F2NaO2V (P2/c) was studied in r2SCAN meta-GGA, where its incompressibility equals 52 GPa.

Bi4O9Zn (P2/c) was studied in HSE06 hybrid DFT, where its calculated lowest direct bandgap equals 2.38 eV.

Within r2SCAN meta-GGA, InMg2Pd (F-43m) is found to have a volume of 18.2 Å³/atom.

O10SrV4 (P-1) was studied in r2SCAN+U (remark: without LO-TO splitting), where its top zone-centre optical mode equals 1029 cm-1.